Calculated properties

compound & case & functional & H-Cl internuclear distance for the bond formed in going from reactants to products [Å] & H-Cl MBO (bond formed on reaction) \\
\hline
pre-reaction complex of the gas-phase protolysis InCl3 + H2O2 → In(OOH)Cl2 + HCl & total electron spin 0 & ωB97X-D3(BJ) & 2.28 & 0.09 \\
the reactant complex of the gas-phase protolysis MoClF3 + HF → MoF4 + HCl & triplet & ωB97X-D3(BJ) & 2.45 & 0.05 \\